DFT results

* Ag2CdSSnTe3 (Cc): GGA-PBEsol transverse speed of sound in a polycrystal 1.519 km/s, elastic Debye temperature 163.5 K
* Cr3Cu2S8V (R-3m): r²SCAN transverse speed of sound in a polycrystal 2.655 km/s, elastic Debye temperature 346.1 K
* C2PdU2 (I4/mmm): GGA-PBEsol transverse speed of sound in a polycrystal 1.819 km/s, elastic Debye temperature 248.1 K
* Ba3SeSi (Imma): r²SCAN transverse speed of sound in a polycrystal 1.508 km/s, elastic Debye temperature 143.2 K
* KMgRbSnTe4 (P422): MACE-MPA-0 (machine-learned potential) transverse speed of sound in a polycrystal 1.340 km/s, elastic Debye temperature 131.8 K
* Co4Cr3Fe (P2/m): PET-OMat-S (machine-learned potential) transverse speed of sound in a polycrystal 3.721 km/s, elastic Debye temperature 558.9 K
* AgCsO2 (Pmmm): GGA-PBEsol transverse speed of sound in a polycrystal 1.912 km/s, elastic Debye temperature 237.7 K
* CuCoSnS4 (Imma): r²SCAN transverse speed of sound in a polycrystal 3.240 km/s, elastic Debye temperature 411.0 K
* As2BiIn4Sb (C222), C222-ordered: MACE-MPA-0 (machine-learned potential) transverse speed of sound in a polycrystal 1.626 km/s, elastic Debye temperature 168.0 K
* CoMn5Zn4 (P4/mmm): GGA-PBEsol transverse speed of sound in a polycrystal 2.958 km/s, elastic Debye temperature 424.2 K
* RbHg2InTe4 (I222): GGA-PBEsol transverse speed of sound in a polycrystal 1.116 km/s, elastic Debye temperature 111.2 K
* Cd2S2SeTeZn2 (Ama2): Stillinger-Weber (force field) transverse speed of sound in a polycrystal 2.534 km/s, elastic Debye temperature 287.4 K
* C2LiS2 (C2/m): GGA-PBEsol transverse speed of sound in a polycrystal 1.913 km/s, elastic Debye temperature 244.6 K
* AuSbSn (P3m1): GGA-PBEsol transverse speed of sound in a polycrystal 1.276 km/s, elastic Debye temperature 147.8 K
* Au3O6Y (C2/m): r²SCAN transverse speed of sound in a polycrystal 1.925 km/s, elastic Debye temperature 266.9 K
* CoPt3Si4Y2 (P-4m2): GGA-PBEsol transverse speed of sound in a polycrystal 2.514 km/s, elastic Debye temperature 331.4 K